{"compound": "rhombohedral antimony", "system": "-3% equibiaxial strain in (10-10)", "method": "DFT (PBEsol)", "density of states within about 0.2 eV of the Fermi level [states/eV per atom]": 0.132, "energy relative to the unstrained cell [meV/atom]": 12.23, "mean in-plane stress, positive in tension [GPa]": -2.277}
{"compound": "TaRhPt", "space_group": "P63/mmc", "method": "revTPSS", "density of states within about 0.2 eV of the Fermi level [states/eV per atom]": 0.462}
{"compound": "Fe2GaB2", "space_group": "Cmmm", "method": "DFT-LDA", "density of states within about 0.2 eV of the Fermi level [states/eV per atom]": 0.598, "spin polarisation near the Fermi level [%]": -12.58, "largest spin moment on one atom [μB]": 1.182}
{"compound": "AuCu3", "space_group": "P63/mmc", "method": "DFT (PBEsol)", "density of states within about 0.2 eV of the Fermi level [states/eV per atom]": 0.328}
{"compound": "Co2ZnGe2", "space_group": "P-3m1", "method": "vdW-DF-cx", "density of states within about 0.2 eV of the Fermi level [states/eV per atom]": 0.675}
{"compound": "Sr2ZnAl", "space_group": "R3m", "method": "DFT (r2SCAN)", "density of states within about 0.2 eV of the Fermi level [states/eV per atom]": 0.900, "mean Fermi velocity [10⁵ m/s]": 3.545, "Drude plasma energy (mean over directions) [eV]": 3.571, "Drude plasma energy (in the basal plane) [eV]": 3.894, "resistivity times mean free path, ρλ (mean over directions) [10⁻¹⁶ Ω m²]": 18.04, "resistivity times mean free path, ρλ (in the basal plane) [10⁻¹⁶ Ω m²]": 15.90}
{"compound": "Ti3TaC2As2", "space_group": "P3m1", "method": "rSCAN", "density of states within about 0.2 eV of the Fermi level [states/eV per atom]": 0.465}
{"compound": "SrCaCd2Sn2", "space_group": "P3m1", "system": "on the lattice of SrCaZn2Sn2", "method": "BEEF-vdW", "density of states within about 0.2 eV of the Fermi level [states/eV per atom]": 0.118}
{"compound": "PdAuIn", "space_group": "Imma", "method": "LDA (VWN)", "density of states within about 0.2 eV of the Fermi level [states/eV per atom]": 0.245}
{"compound": "B2NAs", "space_group": "R3m", "system": "at the lattice parameters of B2NP", "method": "hybrid DFT (HSE06)", "density of states within about 0.2 eV of the Fermi level [states/eV per atom]": 0.036}
{"compound": "WZr3Si3Ge", "space_group": "Pm", "system": "at the lattice parameters of WTi3Si3Ge", "method": "DFT (PBEsol)", "density of states within about 0.2 eV of the Fermi level [states/eV per atom]": 0.543}
{"compound": "Sn2PbSi", "space_group": "P3m1", "system": "at 1.5 GPa", "method": "hybrid DFT (HSE06)", "density of states within about 0.2 eV of the Fermi level [states/eV per atom]": 0.099}